First-principles data

[HISS] Sc4Ag2ZnGa (space group R-3m), (11-20) surface, 4.7 Å film: DOS near E_F (about ±0.2 eV) = 0.631 states/eV per atom
[r2SCAN] LaSc5Zn4 (space group P4/mmm, no. 123), (110) surface, 9.4 Å film: DOS near E_F (about ±0.2 eV) = 1.125 states/eV per atom
[HISS] Mg3RhGa2 (space group Immm, no. 71): DOS near E_F (about ±0.2 eV) = 0.335 states/eV per atom
[HSE06] MnCo5Ga4 (space group P4/mmm, no. 123), (110) surface, 6.0 Å film: DOS near E_F (about ±0.2 eV) = 0.215 states/eV per atom, spin polarization near the Fermi level = 17.08 %, largest atomic spin magnetic moment = 3.954 μ_B
[vdW-DF2] TiZnGa, (11-20) slab, about 8 Å thick, with In for the outermost Ga: DOS near E_F (about ±0.2 eV) = 0.704 states/eV per atom
[PBEsol] Co2NiCu2 (space group I4mm): DOS near E_F (about ±0.2 eV) = 0.953 states/eV per atom, spin polarization near the Fermi level = -65.19 %, Hill shear modulus = 86.45 GPa, Hill-averaged Young's modulus = 227.2 GPa, stiffness matrix element C11 = 352.5 GPa, stiffness matrix element C12 = 102.7 GPa
[r2SCAN+SOC] Sc4RhPd2Ga (space group R-3m), (10-10) surface, 4.0 Å film: DOS near E_F (about ±0.2 eV) = 0.671 states/eV per atom
[MS-B86bl] FeCoPtNi (space group I-4m2, no. 119): DOS near E_F (about ±0.2 eV) = 0.633 states/eV per atom, mean Fermi velocity ⟨v_F⟩ = 3.787 10⁵ m/s, spin polarization near the Fermi level = -48.58 %, largest atomic spin magnetic moment = 3.025 μ_B
[PBEsol] CaCoNi2Ga4 (space group R-3m, no. 166): DOS near E_F (about ±0.2 eV) = 0.548 states/eV per atom, Hill shear modulus = 41.55 GPa, Hill-averaged Young's modulus = 108.1 GPa, stiffness matrix element C11 = 206.7 GPa, stiffness matrix element C12 = 86.61 GPa, stiffness matrix element C13 = 43.45 GPa
[r2SCAN+SOC] Zr4C3P (space group R-3m, no. 166): DOS near E_F (about ±0.2 eV) = 0.151 states/eV per atom
[HISS] RuRh2 (space group I4/mmm, no. 139): DOS near E_F (about ±0.2 eV) = 0.686 states/eV per atom, mean Fermi velocity ⟨v_F⟩ = 7.397 10⁵ m/s
[LDA+SOC] UIr3 (space group Pm-3m, no. 221): DOS near E_F (about ±0.2 eV) = 1.148 states/eV per atom, mean Fermi velocity ⟨v_F⟩ = 2.113 10⁵ m/s